Cu$_2$InAlO$_4$ (P-3m1), with the lattice vectors of Cu$_2$GaAlO$_4$
functional: GGA-PBE
static relative permittivity: 9.1

MgZnTe$_2$ (R3m), at a pressure of 0.5 GPa
functional: PET-OMat-S (machine-learned potential)
mean atomic volume: 31.6 Å³/atom

WMo$_3$S$_8$, 2D sheet, uniaxial ε = +3% along the shortest lattice translation
functional: GGA-PBEsol
ionization energy: 5.91 eV

Bi$_2$TeI (R-3m), under biaxial strain of -0.75% in the (0001) plane
functional: PBE+D3(BJ)
calculated bandgap: 0.00 eV